First-principles data

compound; method; minimum bond length from adsorbed-species aluminum to surface zirconium [angstrom]; shortest Al_ads–Al_surf distance [angstrom]; minimum bond length from adsorbed-species oxygen to surface aluminum [angstrom]; intra-adsorbate Al–C bond length [angstrom]; C–C bond length in the adsorbate [angstrom]; intra-adsorbate Al–O bond length [angstrom]
Al(C2H5)(CH3O) on the Al-terminated (110) surface of D0₂₃ ZrAl3; rev-vdW-DF2; 2.82; 2.86; 1.88; 1.98; 1.54; 1.87